| Crystal | Space group | Theory | Result |
|---|---|---|---|
| C6H12N2O7Te | P-1 | r2SCAN+rVV10 | nearest neighbours (H–O) 0.98 Å; nearest neighbours (H–N) 1.01 Å; nearest neighbours (C–H) 1.08 Å; nearest neighbours (C–O) 1.25 Å; nearest neighbours (C–N) 1.33 Å; nearest neighbours (C–C) 1.39 Å |
| H2 K1 S4 | P1 | r2SCAN+rVV10 | nearest neighbours (H–S) 1.36 Å; nearest neighbours (S–S) 2.07 Å; nearest neighbours (K–S) 3.05 Å |
| Li2 O6 Te1 W1 | P21/c | r²SCAN | nearest neighbours (W–O) 1.76 Å; nearest neighbours (Te–O) 1.88 Å; nearest neighbours (Li–O) 1.92 Å |
| Au1 Ba2 Ir1 Zn6 | Fm-3m | r²SCAN | nearest neighbours (Ir–Zn) 2.41 Å; nearest neighbours (Au–Zn) 2.49 Å; nearest neighbours (Ba–Zn) 3.47 Å |
| Fe1 La1 O4 | P-1 | r2SCAN+U | nearest neighbours (O–O) 1.47 Å; nearest neighbours (Fe–O) 1.83 Å; nearest neighbours (La–O) 2.44 Å |
| Ca2 Rb3 Te6 U1 | C2/m | r2SCAN+rVV10 | nearest neighbours (U–Te) 3.02 Å; nearest neighbours (Ca–Te) 3.18 Å; nearest neighbours (Rb–Te) 3.59 Å |
| Ti2PdGe2 | P4/mbm | r²SCAN | nearest neighbours (Ge–Ge) 2.45 Å; nearest neighbours (Pd–Ge) 2.51 Å; nearest neighbours (Ti–Ge) 2.60 Å |
| Ni1 O4 S1 | Cmcm | r2SCAN+U | nearest neighbours (S–O) 1.46 Å; nearest neighbours (Ni–O) 2.01 Å |
| O3 Os1 Sr1 | C2/m | r²SCAN | nearest neighbours (Os–O) 1.86 Å; nearest neighbours (Sr–O) 2.59 Å |
| SrIrPdGaSn | P4/nmm | r²SCAN | nearest neighbours (Ir–Ga) 2.52 Å; nearest neighbours (Ir–Sn) 2.63 Å; nearest neighbours (Pd–Sn) 2.67 Å; nearest neighbours (Sr–Ga) 3.36 Å |
| Mo4 Nb1 W1 | C2/m | r²SCAN | nearest neighbours (Mo–Mo) 2.70 Å; nearest neighbours (W–Mo) 2.74 Å; nearest neighbours (Nb–Mo) 2.76 Å |
| Ba1 Ga1 Zn1 | C2/m | r²SCAN | nearest neighbours (Zn–Ga) 2.58 Å; nearest neighbours (Ba–Ga) 3.46 Å |
| La1 Rh1 S3 | Pnma | r²SCAN | nearest neighbours (Rh–S) 2.35 Å; nearest neighbours (La–S) 2.97 Å |
| HgInF | P4/nmm | r²SCAN | nearest neighbours (In–F) 2.43 Å; nearest neighbours (Hg–Hg) 3.34 Å |
| Al2 Ni9 Si1 | P4/mmm | r²SCAN | nearest neighbours (Ni–Ni) 2.44 Å; nearest neighbours (Ni–Si) 2.44 Å; nearest neighbours (Ni–Al) 2.48 Å |
| Ge1 La4 S3 | R-3m | r2SCAN+rVV10 | nearest neighbours (La–S) 2.94 Å; nearest neighbours (La–Ge) 3.01 Å |
| Cs4AuBr2Cl | P2/m | r2SCAN+rVV10 | nearest neighbours (Cs–Cl) 3.50 Å; nearest neighbours (Cs–Au) 3.55 Å; nearest neighbours (Cs–Br) 3.57 Å |
| Cr1 Fe2 Mn1 N1 | P4/mmm | r²SCAN | nearest neighbours (Fe–N) 1.91 Å; nearest neighbours (Cr–N) 1.97 Å; nearest neighbours (Cr–Mn) 2.70 Å |
| Fe1 Ge1 K2 O4 | I-4 | r2SCAN+U | nearest neighbours (Ge–O) 1.77 Å; nearest neighbours (Fe–O) 2.00 Å; nearest neighbours (K–O) 2.64 Å |
| Ca1 O12 Tl4 U3 | Im-3m | r²SCAN | nearest neighbours (U–O) 1.95 Å; nearest neighbours (Ca–O) 2.39 Å; nearest neighbours (Tl–O) 3.07 Å |
| RbNbCl6 | R-3 | r2SCAN+rVV10 | nearest neighbours (Nb–Cl) 2.36 Å; nearest neighbours (Rb–Cl) 3.48 Å |
| Cu3 Sr5 | I4/mcm | r²SCAN | nearest neighbours (Cu–Cu) 2.42 Å; nearest neighbours (Sr–Cu) 3.26 Å |
| MgCuSi | C2/m | r²SCAN | nearest neighbours (Cu–Si) 2.35 Å; nearest neighbours (Mg–Si) 2.74 Å |
| C17H9Cl2NO3Pb | P-1 | r2SCAN+rVV10 | nearest neighbours (H–C) 1.08 Å; nearest neighbours (C–O) 1.24 Å; nearest neighbours (N–C) 1.33 Å; nearest neighbours (C–C) 1.36 Å; nearest neighbours (N–Pb) 2.55 Å; nearest neighbours (H–Cl) 2.70 Å |